compound & space group & system & functional & remark & result \\
\hline
C & Fd-3m & Ge on C's site next to O on C's site, charge -1, spin 1/2, about C1 symmetry, nucleus: O with 1 C at 1.31 Å and 1 Ge at 1.71 Å, part of the defect, 1.88 Å from the atom with the most spin & DD-PBE0 on HSE06 geometries & - & ¹⁷O isotropic hyperfine coupling constant -206 MHz; anisotropic ¹⁷O hyperfine coupling constant b (A∥ = a + 2b) -12.4 MHz; net spin within the atom's Voronoi cell 0.098 electrons \\
Q³ α-cristobalite SiO$_2$(101) surface (4.9 SiOH nm⁻²) & - & band of the Si-O stretch of OH bonded to La and Si (one mode per cell) at the reacting site after the step La-O-H* + Hf(NMe2)4 → La-O-Hf(NMe2)3* + HNMe2 (earlier: LaCp3 binds at O-H and loses Cp as CpH, then H2O replaces the grafted group's Cp with OH, releasing CpH (twice)), cell area 1.6 nm² & PBEsol & not checked against measurements; another conformer than in r2SCAN+rVV10; other bonds also changed, which the equation doesn't show; the product may have lower forms & integrated IR absorption intensity per cell, polarised along the surface normal 22 km/mol \\
a-InGaZnO (In:Ga:Zn = 5:1:6) & - & In atom (with a share of the trapped electrons; neighbours O at 2.11, 2.12 and 2.23 Å; H at 1.80 Å; nearest metal In at 2.99 Å; 1.53 Å from the defect) at an O vacancy holding one H (charge -1; as H on metal; the missing O was bonded to 4 In; nearest metals In at 1.5 Å, In at 2.1 Å, In at 2.2 Å, In at 2.5 Å and Zn at 3.7 Å) & r²SCAN & a learned potential made the glass; it may ionize in a larger cell; metals trap two of the electrons, and in HSE06 such forms are almost never as stable as charge +1 & change in s-orbital occupation in the atomic sphere relative to the same atom in the defect-free structure 0.05 \\
wurtzite gallium nitride & P6$_3$mc, hexagonal & $\mathrm{Sc_{Ga}}$-$\mathrm{Si_{Ga}}$ associate, charge +1, C1 symmetry, local vibrational mode: the 4th highest of 7, mainly a stretch of N-Si & r²SCAN & may lie within the host's longitudinal optical band & Δω$_{harm}$ (²⁸Si→³⁰Si at defect Si) -4.6 cm⁻¹; ν$_{harm}$(¹⁵N) − ν$_{harm}$(¹⁴N) for substitution of one N at a distance of 1.79 Å from the defect Si -11.7 cm⁻¹ \\
Cu at the Σ7 (321)[-111] symmetric tilt grain boundary in fcc Ir & - & substituting for Ir, 3.62 solute atoms per nm² & PBEsol + Landauer transport & the same calculation in r2SCAN missed its lab check on pure metals' clean boundaries; may not be converged & additional specific resistance due to the solute 0.162 fΩ m²; RA 0.886 fΩ m²; average electron reflection coefficient 64.1 %; areal Landauer conductance 0.7238 ×10¹⁵ S/m² \\
monoclinic hafnia & - & $\mathrm{C_{O}}$-$\mathrm{Cu_{i}}$ associate, charge 0, spin 1/2, on the O site with 4 Hf at a mean 2.20 Å, about C1 symmetry, nucleus: C with 1 Cu at 1.87 Å and 4 Hf at 2.20 to 2.33 Å, part of the defect and with the most spin & HSE06 & - & ¹³C Fermi contact term a 38.2 MHz; ¹³C anisotropic hyperfine parameter b (A∥ = a + 2b) 53.5 MHz; net spin within the atom's Voronoi cell 0.621 electrons; s-orbital spin population in the atom's PAW sphere 0.016 electrons; site-projected net spin of p character (PAW sphere) 0.303 electrons \\
ZB gallium arsenide & - & $\mathrm{N_{As}}$-$\mathrm{H_{i}}$ associate, spin state with total moment 1 μB for defect charge 0 and 0 μB for defect charge -1, metastable form of the defect at charge -1 & DD-r²SCAN + one-dimensional multiphonon theory with HSE06 coupling & one charge would lose its carrier to a band; such values missed their lab check badly, and real capture can be far faster & electron capture cross section by direct multiphonon emission at room temperature for the defect in charge state 0 1.8e-15 cm² \\
diffusion of the interstitial N along the Σ3 (112)[1-10] symmetric tilt grain boundary in L12 Al3Sc & - & - & RPBE & not checked against measurements & migration barrier along [1-10] 1.12 eV; migration barrier along [11-1] 1.47 eV; minimum migration barrier over directions, relative to the bulk value 0.22 eV; migration barrier in the easiest direction minus the bulk's, plus the segregation energy -0.62 eV \\
CH$_3$OH* → CH$_2$OH* + H* on Mo(110) precovered with 1.8 CH$_2$CHCHCH$_2$/nm² & - & surface cell area 1.12 nm² & rev-vdW-DF2 & this method missed its lab check on clean surfaces' barriers; the layer has a lower arrangement that the search missed & activation energy (E$_a$) relative to the adsorbed reactant state 0.76 eV; E$_{TS}$ − E(separately adsorbed products) 1.50 eV; TS energy shift, covered minus clean surface, gas-referenced 0.19 eV \\
rock-salt magnesium oxide & - & $\mathrm{Li_{Mg}}$-$\mathrm{V_{Mg}}$ associate, charge -1, spin 1, about C2v symmetry, nucleus: Mg with 6 O at 2.02 to 2.20 Å, 2.2 Å from the atom with the most spin, mean of 2 alike & DD-PBE0 on HSE06 geometries & - & ²⁵Mg quadrupolar coupling constant C$_Q$ 7.03 MHz; net spin within the atom's Voronoi cell 0.013 electrons \\
an O vacancy with added 2 H near the interface of HfSiO4 on Si(001) & - & 0.4 Å into the amorphous HfSiO4 from interface 1, the upper (001) face of Si against HfSiO4 & HSE06 & one site in one model; the passivant doesn't stay bonded at the defect; not checked against measurements & defect passivation energy with chemical potentials set by H$_2$ molecules (Fermi energy at Si midgap, negative if exothermic) 0.11 eV \\
bulk InAs (F-43m) in which Hg substitutes for 6.25% of the In (N_Hg = 1.1×10²¹ cm⁻³) & - & without spin-orbit coupling, r2SCAN+rVV10 cell size and shape kept as before doping, periodically spaced neutral dopants & HSE06 on r²SCAN geometries & this method missed its lab check & calculated band gap change of the undoped host at the same hole concentration in a jellium background -0.011 eV; increase in the optical gap ΔE$_g$,opt (undoped host, equal hole density in jellium) 0.585 eV; hole effective mass from the plasma frequency (undoped host in jellium, same p) 0.478 m₀; unscreened plasmon energy of the undoped host at matched hole density in a homogeneous neutralizing background 1.79 eV \\
SiO$_2$ film on a relaxed Si$_{0.25}$Ge$_{0.75}$(001) substrate & - & Ge atom (bonded to 2 Si at 2.42 to 2.48 Å and 1 Ge at 2.51 Å; 0.0 Å from the defect's centre; 0.9 Å into the Si0.25Ge0.75 from the interface) at a Ge dangling bond (backed by two Si and one Ge) (charge -1; 0.9 Å into the Si0.25Ge0.75 from the interface) in a stack & PBEsol ΔSCF on HSE06 geometries & atoms' shifts narrowly missed their lab check; one small model of the interface; the alloy is an ordered stand-in & change in the same atom's Ge 2p binding energy on introducing the defect -1.07 eV; initial-state term of ΔE$_B$(Ge 2p) relative to the same atom in the defect-free model -0.96 eV; final-state contribution to the Ge 2p core-level shift relative to the same atom without the defect -0.11 eV \\
Si(CH$_3$)(OH)$_2$–OSiH$_3$ + HF$_2$⁻(aq) (Si–O cleavage, low-k SiCOH cluster model) & - & extra explicit waters: 6, etchant: 1 M, mechanism: associative & ωB97M-V/SMD//B3LYP-D4 & this method missed its lab check & electronic complexation energy (reactant complex minus separated reactants) -35.9 kJ mol⁻¹; electronic energy of the first transition state (Si-F bond formation) relative to the separated reactants 2.3 kJ mol⁻¹; electronic energy of INT (adduct) relative to infinitely separated reactants -17.5 kJ mol⁻¹; E$_{elec}$(TS2, Si–O breaking and H transfer) − E$_{elec}$(separated reactants) 0.0 kJ mol⁻¹; electronic energy of the product complex relative to the isolated reactants -44.6 kJ mol⁻¹ \\
a Ga vacancy near the interface of HfO2 on GaN(0001) & - & 4.2 Å into the GaN from interface 2, the N face, (000-1), of GaN against HfO2, at a site bonded to 4 N, Fermi level at the VBM of GaN, against α-Ga & HSE06 & one site in one model; the defect moves or rebonds away from this site; includes a wider rearrangement of the stack; a hybrid's energy for a metal is a doubtful reference; not checked against measurements & ΔH$_f$ (q = +3) 3.68 eV \\
interstitial H in amorphous Sn-Zn oxide (Sn:Zn = 1:2) & - & - & DD-PBE0 & a learned potential made the glass; not checked against measurements; some of its traps are shallow in r2SCAN, and may ionise in a larger cell & standard deviation across sites of the energy of a hydroxyl next to two trapped electrons relative to the hydride in charge state -1 0.33 eV \\
H-terminated Si(110) (one H per top-layer Si atom) & - & F atom (in F2HN, which has no bond to the surface; bonded to N; one of 2 alike) of reacted NF3 (split into F2HN (with H from the slab, with no bond to the surface) and F (on Si)), θ = 0.80 nm⁻² & r²SCAN ΔSCF on r²SCAN+rVV10 geometries & other products may be lower; less sure, as electrons probably drifted into a level that the hole pulls down & F 1s binding energy (referenced to the vacuum level of the adsorbate-free surface, calibrated to one measured line) 692.24 eV \\
the gas-phase oxidative addition Rh(hfac)(CO) + Si2H6 → Rh(SiH3)2(hfac)(CO) & - & hfac: hexafluoroacetylacetonate & ωB97X-D3(BJ) & the bond is only partly broken in the product & reaction entropy ΔS$_r$ (298 K, 1 bar) -172.0 J/(mol K); ΔZPE of reaction 8.5 kJ mol⁻¹ \\
3C-SiC & F-43m & Mg on C's site, neutral, Mg relaxed off the site, like an interstitial beside a vacancy & HSE06 (partly with r²SCAN force constants) + T-matrix & not checked against measurements; from a small supercell, whose images affect the defect strongly & lowest phonon resonance frequency (sharp or broad resonance) in the scattering phase shifts 5.5 THz \\
Ir$_{45}$Ta$_{30}$N$_{25}$ as a non-crystalline solid & - & liquid-quenched, without atomic vibrations & LDA + Kubo-Greenwood on PBEsol geometries & the same calculation in r2SCAN missed its lab check on glasses; a learned potential made the glass & residual resistivity 228 μΩ·cm \\
isolated slab with 3 metal-atom layers built from bulk ferroelectric Pca21 Hf$_{0.5}$Zr$_{0.5}$O$_2$ in the (001) orientation & - & polarized along c, alternating planes of hafnium and zirconium, F⁻ attached to the positive face and fluorine substituted for oxygen on the negative face, 1 of each per 26 Å² & LDA on r²SCAN+rVV10 geometries & not checked against measurements; the bare film is only metastable & ΔE per added surface charge pair vs. the bare slab (HF consumed, H$_2$O released, ΔE < 0 is favorable) -4.177 eV \\
the reaction AlH3(N(CH3)3)* → AlH2(N(CH3)3)* + H* on Al-terminated Al3Ta(110) precovered with 17.9 Ta per nm² & - & 1.4 nm² cell & RPBE//rev-vdW-DF2 & a bond is so stretched that an adsorbate may be little more than its pieces; an adsorbed state may be short-lived; it may split as it lands; no saddle, as the path falls straight to the products & forward barrier on the proposed reaction coordinate, measured from the adsorbed reactant 0.09 eV \\
intermediate in the aqueous oxidation of the Si-C bond of Si(OH)2F-CH3 (a cluster model of a low-k organosilicate) by H2SO5 & - & 3 further explicit waters, etchant at 1 mol/L, its parts already together, multistep oxidation; at this point: adduct & ωB97M-V/SMD//B3LYP-D4 & - & Wiberg bond index of the Si–C bond to the leaving group 0.79; IAO charge on the central Si atom 1.85 e; IAO partial charge of the leaving carbon atom -0.93 e \\
a-InGaZnO$_4$ obtained at a quenching rate of 270 K ps⁻¹ & - & Zn atom (bonded to 3 O; to 4 O without the defect; 2.15 Å from the defect) at an O vacancy with one H 3.6 Å away (charge -1; as H on metal; the missing O was bonded to 2 In and 1 Ga; the metals nearest to the vacant site are Zn at 1.5 Å, In at 1.9 Å, Zn at 2.1 Å, Zn at 2.6 Å and Ga at 3.0 Å) & r²SCAN & not checked against measurements; a learned potential made the glass; metals trap two of the electrons, and in HSE06 such forms are almost never as stable as charge +1; includes a lasting rearrangement of the glass; without the cell's charged background, about 0.2 eV higher per unit of positive charge; with the core hole its sign may differ & Zn 1s binding energy shift in the initial-state approximation, relative to the Zn mean in the pristine film 1.07 eV; initial-state Zn 1s core-level binding energy shift relative to the same atom in the defect-free structure 0.44 eV \\
2H-MoSe2 (P63/mmc) with Cl on 6.25% of the Se sites (2.0×10²¹ cm⁻³) & - & bulk layered crystal, periodic array of neutral dopants, at the undoped r2SCAN+rVV10 lattice, a competing form, site symmetry m & r²SCAN+rVV10 & not checked against measurements & energy relative to the preferred configuration with 3m site symmetry 0.01 eV; average Cl nearest-neighbor distance 2.565 Å; shortest distance from Cl to an atom in its first coordination shell 2.499 Å; longest Cl nearest-neighbor bond length 2.696 Å; distance of Cl from the ideal lattice position 0.11 Å; total spin moment per impurity 0.96 Bohr magnetons \\
bare θ-TaN(0001), ending in Ta & - & C atom (in C2H5; bonded to 2 H and C, and to 3 Ta of the surface) of reacted EtSH (split into C2H5 (on Ta), S (on Ta) and H (on Ta)), coverage 1.12 per nm² & PBEsol ΔSCF on r²SCAN+rVV10 geometries & not checked against measurements; the surface is metastable, as it has a lower form; other products may be lower & core-level C 1s binding-energy shift (relative to C bonded to 2 H, C and S in gaseous EtSH, after adding the adsorbate-free surface's work function) -1.55 eV \\
H$_2$O* → OH* + H* on Ru(0001) precovered with 6.9 CH$_3$/nm² & - & surface cell area 1.02 nm² & harmonic transition-state theory on r²SCAN+rVV10//rev-vdW-DF2 & the same calculation in rev-vdW-DF2 missed its lab check on clean surfaces' barriers & log₁₀ of the forward rate constant k$_f$ (s⁻¹) at 200 °C 7.9; log₁₀ of the forward rate constant k$_f$ (s⁻¹) at 300 °C 8.7; log₁₀ of the forward rate constant k$_f$ (s⁻¹) at 400 °C 9.3; log10 of the backward rate constant in site⁻¹ s⁻¹ at 300 °C and unit coverages 6.6 \\
CdMg$_3$Te$_4$ & P-43m, cubic & point defect $\mathrm{Re_{Mg}}$, atomically ordered alloy & r²SCAN+rVV10 & this charge state isn't settled & shortest Re–Te bond length, q = 0 2.69 Å; distance of the Re atom from the lattice site, charge 0 0.00 Å; shortest Re–Te bond length, q = -1 2.72 Å; distance of the Re atom from the lattice site, charge -1 0.00 Å \\
clean rutile SnO$_2$(110) & - & ordered monolayer of the thiol C12H23F3S (R-SH → RS* + H*, R = 12,12,12-trifluorododecyl, H* on a surface anion), molecular coverage 3.11 nm⁻², 2 per periodic cell & BEEF-vdW on rev-vdW-DF2 geometries & this kind of calculation missed its lab check; sensitive to the slab's thickness; such changes were mostly too negative & coating-induced vacuum level shift without band bending -0.26 eV \\
Ge–Ge oxidation in GeH(OH)$_2$–GeH$_3$ (Ge cluster model) by ClO⁻(aq) & - & 3 additional explicit water molecules, 1 M etchant, stepwise oxidation & LC-ωPBE-D3(BJ)/SMD//B3LYP-D4 & this method missed its lab check; only the oxidant's O transfer was searched, and its Cl transfer may be much faster; ωB97M-V's barriers for Ge and SiGe are far above those from measured etch rates & free energy of activation ΔG$_{act}$ (25 °C, max. rise from reactants or any prior minimum) 117.4 kJ mol⁻¹; per-bond log10 TST rate (rate in s⁻¹) for 1 M etchant at T = 25 °C -7.8 \\
a Si dangling bond (backed by two C and one N) with Sb in place of the Si near the interface of nitrided SiO2 on 4H-SiC(11-20) & - & 0.7 Å into the 4H-SiC from interface 1 & TASK & one site in one model; shallow levels aren't counted & stable charge state q for all Fermi levels in the 4H-SiC gap 0.00 e \\
the reaction ZrI* → Zr* + I* on Al-terminated D023-ZrAl3(110) & - & - & optB88-vdW//rev-vdW-DF2 & this method puts whole depositions too far uphill & reaction energy with each species adsorbed separately 0.66 eV \\